Simulation summary

## polar orthorhombic (Pca21) HfO2 with Y on 6.25% of the cation sites and V on 6.25% of the cation sites, stress-free, one quasi-random Hf28Y2V2O64 cell, single domain, axis 1 the long one and 3 along the polarization as counted from fluorite
HSE06 results
remark: not checked against measurements
piezoelectric constant d31: -12.1 pm/V
piezoelectric constant d32: -2.5 pm/V
piezoelectric constant d15: -12.2 pm/V
piezoelectric constant d24: 9.5 pm/V

## Na-doped polar orthorhombic HfO2 (Pca2₁) with Na on 6.25% of cation sites and charge-compensating vacancies on 4.69% of O sites, stress-free, one Hf30Na2O61 SQS, monodomain, 1 = long axis, 3 = polarization direction with fluorite as the nonpolar reference
r2SCAN results
remark: not checked against measurements
piezoelectric constant d31: 5.9 pm/V
piezoelectric constant d32: -5.0 pm/V
piezoelectric constant d15: 6.2 pm/V
piezoelectric constant d24: 13.3 pm/V

## Gd–Ti co-doped polar o-phase Hf0.5Zr0.5O2 (Pca2_1) with Gd on 6.25% and Ti on 3.12% of cation sites, compensated by vacancies on 1.56% of O sites, stress-free, one Zr15Hf14Gd2TiO63 SQS, monodomain, 1 = long axis, 3 = polarization direction with fluorite as the nonpolar reference
r2SCAN+rVV10 results
remark: not checked against measurements; uncertain, as one strain is very soft
piezoelectric constant d31: -2.4 pm/V
piezoelectric constant d32: -2.3 pm/V
piezoelectric constant d15: -2.1 pm/V
piezoelectric constant d24: 9.1 pm/V